First-principles data

HSE06 hybrid DFT run on rock-salt MgO, point defect Au_Mg, charge +1, spin 1, about Oh symmetry, nucleus: Mg with 6 O at 2.07 to 2.14 Å, 3.02 Å from the atom with the most spin, mean of 12 alike (remark: the isotropic part lacks core polarization) finished: principal value of A(²⁵Mg) with the lowest magnitude = 0.29 MHz, intermediate-magnitude principal value of the ²⁵Mg hyperfine tensor = 0.53 MHz, principal value of A(²⁵Mg) with the greatest magnitude = 0.60 MHz